DFT results

With RPBE, we obtain for cubic ruthenium monosilicide (RuSi) (Pm-3m, #221) (compressed along the [111] axis, cell otherwise free to relax) (remark: past the first instability in r2SCAN) a true compressive stress at 24% compression of 275.3 GPa, a true compressive stress at 26% compression of 325.2 GPa, a true compressive stress at 28% compression of 381.7 GPa and a true compressive stress at 30% compression of 445.5 GPa.

With DFT (PBEsol), we obtain for cubic indium monoarsenide (InAs) (F-43m, #216) (compressed along the [111] axis, cell otherwise free to relax) (remark: past the first instability in r2SCAN) a true compressive stress at 20% compression of 11.7 GPa, a true compressive stress at 21% compression of 11.6 GPa and a true compressive stress at 22% compression of 11.0 GPa.

Calculations on cubic scandium trialuminide (Al3Sc) (Pm-3m, #221) (L12, [110] uniaxial compression, all other stresses zero) with DFT (r2SCAN) yield a true compressive stress at 12% compression of 39.7 GPa, a true compressive stress at 14% compression of 50.5 GPa and a true compressive stress at 16% compression of 63.7 GPa.